Computed values

Zr$_{3}$Cu$_{2}$Zn (Fd-3m) by r2SCAN => ratio of the second-greatest to the greatest of the three principal plasma energies 1, share of sunlight that a flat surface absorbs 36 %, transmittance of daylight through a film 10 nm thick 22 %, plasmonic quality −ε1/ε2 at 555 nm 0.48, reflectance at 555 nm 64 %, contrast of the reflectance between polarisations at 555 nm 0 points
Y$_{3}$Pt$_{2}$Ga$_{9}$ (Immm) by r2SCAN => ratio of the second-greatest to the greatest of the three principal plasma energies 0.96, share of sunlight that a flat surface absorbs 42 %, transmittance of daylight through a film 10 nm thick 18 %, plasmonic quality −ε1/ε2 at 633 nm 0.00, reflectance at 633 nm 57 %, contrast of the reflectance between polarisations at 633 nm 8 points
Y$_{8}$CN$_{3}$ (R-3m) by r2SCAN => ratio of the second-greatest to the greatest of the three principal plasma energies 1, share of sunlight that a flat surface absorbs 56 %, plasmonic quality −ε1/ε2 at 1550 nm 0.01, reflectance at 1550 nm 51 %, contrast of the reflectance between polarisations at 1550 nm 25 points
CuAsTe (Pnma) by r2SCAN+rVV10 => ratio of the second-greatest to the greatest of the three principal plasma energies 0.90, share of sunlight that a flat surface absorbs 59 %, transmittance of daylight through a film 10 nm thick 34 %, plasmonic quality −ε1/ε2 at 633 nm 0.00, reflectance at 633 nm 40 %, contrast of the reflectance between polarisations at 633 nm 5 points
Pt5TlP (P4/mmm) by r2SCAN => ratio of the second-greatest to the greatest of the three principal plasma energies 0.82, share of sunlight that a flat surface absorbs 41 %, transmittance of daylight through a film 10 nm thick 16 %, plasmonic quality −ε1/ε2 at 633 nm 0.00, reflectance at 633 nm 58 %, contrast of the reflectance between polarisations at 633 nm 6 points
Sb$_{4}$PSe$_{7}$ (P-3m1) by r2SCAN => ratio of the second-greatest to the greatest of the three principal plasma energies 1, share of sunlight that a flat surface absorbs 37 %, transmittance of daylight through a film 10 nm thick 9 %, plasmonic quality −ε1/ε2 at 633 nm 0.00, reflectance at 633 nm 64 %, contrast of the reflectance between polarisations at 633 nm 1 points
Ho$_{3}$Mg$_{8}$ (R-3m) by r2SCAN+rVV10 => ratio of the second-greatest to the greatest of the three principal plasma energies 1, share of sunlight that a flat surface absorbs 37 %, transmittance of daylight through a film 10 nm thick 25 %, plasmonic quality −ε1/ε2 at 633 nm 0.32, reflectance at 633 nm 61 %, contrast of the reflectance between polarisations at 633 nm 7 points
HfCu (P4/nmm) by r2SCAN => ratio of the second-greatest to the greatest of the three principal plasma energies 1, share of sunlight that a flat surface absorbs 45 %, plasmonic quality −ε1/ε2 at 1064 nm 0.00, reflectance at 1064 nm 46 %, contrast of the reflectance between polarisations at 1064 nm 10 points
Sc$_{2}$GaAs (Cmcm) by r2SCAN => ratio of the second-greatest to the greatest of the three principal plasma energies 0.91, share of sunlight that a flat surface absorbs 54 %, transmittance of daylight through a film 200 nm thick 0.00 %, plasmonic quality −ε1/ε2 at 555 nm 0.00, reflectance at 555 nm 46 %, contrast of the reflectance between polarisations at 555 nm 14 points
Na12LiTl6 (R-3) by r2SCAN+rVV10 => ratio of the second-greatest to the greatest of the three principal plasma energies 1, share of sunlight that a flat surface absorbs 34 %, transmittance of daylight through a film 10 nm thick 33 %, plasmonic quality −ε1/ε2 at 1064 nm 0.29, reflectance at 1064 nm 65 %, contrast of the reflectance between polarisations at 1064 nm 8 points
LaFe$_{2}$Ge$_{2}$ (I4/mmm) by r2SCAN => ratio of the second-greatest to the greatest of the three principal plasma energies 0.90, share of sunlight that a flat surface absorbs 49 %, transmittance of daylight through a film 10 nm thick 31 %, plasmonic quality −ε1/ε2 at 633 nm 0.00, reflectance at 633 nm 45 %, contrast of the reflectance between polarisations at 633 nm 2 points
Pt$_{3}$Te$_{2}$ (R32) by r2SCAN => ratio of the second-greatest to the greatest of the three principal plasma energies 1, share of sunlight that a flat surface absorbs 44 %, transmittance of daylight through a film 10 nm thick 26 %, plasmonic quality −ε1/ε2 at 633 nm 0.07, reflectance at 633 nm 56 %, contrast of the reflectance between polarisations at 633 nm 6 points
Ba$_{2}$ZnIn$_{3}$ (Cm) by r2SCAN+rVV10 => ratio of the second-greatest to the greatest of the three principal plasma energies 0.86, share of sunlight that a flat surface absorbs 46 %, transmittance of daylight through a film 200 nm thick 0.00 %, plasmonic quality −ε1/ε2 at 555 nm 0.00, reflectance at 555 nm 54 %, contrast of the reflectance between polarisations at 555 nm 3 points
FeCoB (Fmmm) by r2SCAN => ratio of the second-greatest to the greatest of the three principal plasma energies 1, share of sunlight that a flat surface absorbs 40 %, transmittance of daylight through a film 10 nm thick 23 %, plasmonic quality −ε1/ε2 at 633 nm 0.11, reflectance at 633 nm 56 %, contrast of the reflectance between polarisations at 633 nm 12 points
Ca$_{2}$Cu$_{3}$Ga$_{6}$ (R-3c) by r2SCAN => ratio of the second-greatest to the greatest of the three principal plasma energies 0.75, share of sunlight that a flat surface absorbs 37 %, transmittance of daylight through a film 10 nm thick 13 %, plasmonic quality −ε1/ε2 at 633 nm 0.09, reflectance at 633 nm 64 %, contrast of the reflectance between polarisations at 633 nm 3 points
Zr$_{4}$Zn$_{2}$N (Fd-3m) by r2SCAN => ratio of the second-greatest to the greatest of the three principal plasma energies 1, share of sunlight that a flat surface absorbs 45 %, transmittance of daylight through a film 200 nm thick 0.00 %, plasmonic quality −ε1/ε2 at 555 nm 0.00, reflectance at 555 nm 52 %, contrast of the reflectance between polarisations at 555 nm 0 points
Sc$_{4}$PtGe$_{3}$ (Pmm2) by r2SCAN => ratio of the second-greatest to the greatest of the three principal plasma energies 0.84, share of sunlight that a flat surface absorbs 47 %, transmittance of daylight through a film 10 nm thick 31 %, plasmonic quality −ε1/ε2 at 633 nm 0.02, reflectance at 633 nm 52 %, contrast of the reflectance between polarisations at 633 nm 5 points
Rh$_{2}$ZrSi (Pnma) by r2SCAN => ratio of the second-greatest to the greatest of the three principal plasma energies 0.77, share of sunlight that a flat surface absorbs 44 %, transmittance of daylight through a film 10 nm thick 19 %, plasmonic quality −ε1/ε2 at 633 nm 0.00, reflectance at 633 nm 52 %, contrast of the reflectance between polarisations at 633 nm 11 points
TmPtGe$_{2}$ (Immm) by r2SCAN => ratio of the second-greatest to the greatest of the three principal plasma energies 0.79, share of sunlight that a flat surface absorbs 49 %, transmittance of daylight through a film 10 nm thick 24 %, plasmonic quality −ε1/ε2 at 633 nm 0.00, reflectance at 633 nm 49 %, contrast of the reflectance between polarisations at 633 nm 12 points
Sr$_{4}$LaTe$_{5}$ (I4/m) by r2SCAN+rVV10 => ratio of the second-greatest to the greatest of the three principal plasma energies 0.89, share of sunlight that a flat surface absorbs 78 %, transmittance of daylight through a film 200 nm thick 53 %, plasmonic quality −ε1/ε2 at 555 nm 0.00, reflectance at 555 nm 17 %, contrast of the reflectance between polarisations at 555 nm 0 points
Mg2WN3 (C2/c) by r2SCAN (remark: only rough, in a semimetal) => ratio of the second-greatest to the greatest of the three principal plasma energies 0.48
Nb$_{3}$Pd (Cmmm) by r2SCAN => ratio of the second-greatest to the greatest of the three principal plasma energies 0.84, share of sunlight that a flat surface absorbs 32 %, transmittance of daylight through a film 200 nm thick 0.00 %, plasmonic quality −ε1/ε2 at 555 nm 0.41, reflectance at 555 nm 64 %, contrast of the reflectance between polarisations at 555 nm 3 points
Sc$_{7}$Pd$_{2}$Te$_{2}$ (Imm2) by r2SCAN => ratio of the second-greatest to the greatest of the three principal plasma energies 0.34, share of sunlight that a flat surface absorbs 51 %, transmittance of daylight through a film 10 nm thick 43 %, plasmonic quality −ε1/ε2 at 633 nm 0.05, reflectance at 633 nm 46 %, contrast of the reflectance between polarisations at 633 nm 4 points
Ti$_{2}$Ni$_{2}$Sn (P4$_{2}$/mnm) by r2SCAN+rVV10 => ratio of the second-greatest to the greatest of the three principal plasma energies 0.86, share of sunlight that a flat surface absorbs 40 %, transmittance of daylight through a film 200 nm thick 0.00 %, plasmonic quality −ε1/ε2 at 555 nm 0.08, reflectance at 555 nm 58 %, contrast of the reflectance between polarisations at 555 nm 7 points
Ca$_{6}$Zn$_{2}$In (P-62m) by r2SCAN+rVV10 => ratio of the second-greatest to the greatest of the three principal plasma energies 0.49, share of sunlight that a flat surface absorbs 36 %, transmittance of daylight through a film 10 nm thick 40 %, plasmonic quality −ε1/ε2 at 633 nm 0.74, reflectance at 633 nm 61 %, contrast of the reflectance between polarisations at 633 nm 24 points
ω-IrCu$_{2}$Al$_{7}$ by r2SCAN => ratio of the second-greatest to the greatest of the three principal plasma energies 1, share of sunlight that a flat surface absorbs 39 %, transmittance of daylight through a film 10 nm thick 13 %, plasmonic quality −ε1/ε2 at 532 nm 0.0244, reflectance at 532 nm 61 %, contrast of the reflectance between polarisations at 532 nm 6 points
Ti4CN3 (R-3m) by r2SCAN+rVV10 => ratio of the second-greatest to the greatest of the three principal plasma energies 1, share of sunlight that a flat surface absorbs 36 %, transmittance of daylight through a film 10 nm thick 61 %, plasmonic quality −ε1/ε2 at 633 nm 0.70, reflectance at 633 nm 48 %, contrast of the reflectance between polarisations at 633 nm 4 points
Nb$_{5}$Se$_{2}$ (I4/mmm) by r2SCAN => ratio of the second-greatest to the greatest of the three principal plasma energies 1, share of sunlight that a flat surface absorbs 42 %, transmittance of daylight through a film 10 nm thick 28 %, plasmonic quality −ε1/ε2 at 633 nm 0.04, reflectance at 633 nm 55 %, contrast of the reflectance between polarisations at 633 nm 10 points
YNi$_{2}$Si$_{2}$ (I4/mmm) by r2SCAN+rVV10 => ratio of the second-greatest to the greatest of the three principal plasma energies 0.78, share of sunlight that a flat surface absorbs 42 %, transmittance of daylight through a film 10 nm thick 43 %, plasmonic quality −ε1/ε2 at 633 nm 0.13, reflectance at 633 nm 48 %, contrast of the reflectance between polarisations at 633 nm 10 points
Fe2CoSn3 (Cmmm) by r2SCAN => ratio of the second-greatest to the greatest of the three principal plasma energies 0.90, share of sunlight that a flat surface absorbs 38 %, transmittance of daylight through a film 200 nm thick 0.00 %, plasmonic quality −ε1/ε2 at 555 nm 0.16, reflectance at 555 nm 52 %, contrast of the reflectance between polarisations at 555 nm 15 points
Ba$_{12}$Ga$_{3}$O$_{4}$ (Im-3) by r2SCAN+rVV10 => ratio of the second-greatest to the greatest of the three principal plasma energies 1, share of sunlight that a flat surface absorbs 53 %, transmittance of daylight through a film 10 nm thick 45 %, plasmonic quality −ε1/ε2 at 633 nm 0.00, reflectance at 633 nm 39 %, contrast of the reflectance between polarisations at 633 nm 0 points
LiSr$_{3}$Sn (Cmcm) by r2SCAN+rVV10 => ratio of the second-greatest to the greatest of the three principal plasma energies 0.92, share of sunlight that a flat surface absorbs 52 %, transmittance of daylight through a film 10 nm thick 41 %, plasmonic quality −ε1/ε2 at 633 nm 0.11, reflectance at 633 nm 47 %, contrast of the reflectance between polarisations at 633 nm 3 points